{"compound": "orthorhombic NiCu2 intermetallic", "space_group": "#71", "system": "(100) facet, 3.7 Å thick", "method": "DFT-PBEsol", "mean distance to the nearest neighbour [Å]": 2.391, "distance between the film's outermost nuclei [Å]": 2.415, "shortest distance between two atoms [Å]": 2.255}
{"compound": "PbCdHgSeTe2", "space_group": "Cm", "method": "PET-MAD-S 1.6 (machine-learned potential)", "highest zone-centre vibration of the computed cell [cm⁻¹]": 174.6}
{"compound": "Y3TlSi", "space_group": "Pm-3m", "method": "PET-MAD-S 1.6 (machine-learned potential)", "highest zone-centre vibration of the computed cell [cm⁻¹]": 379.0}
{"compound": "monoclinic ordered ZnS0.8Se0.2", "space_group": "#8", "method": "Stillinger-Weber (force field)", "volume [Å³/atom]": 20.5}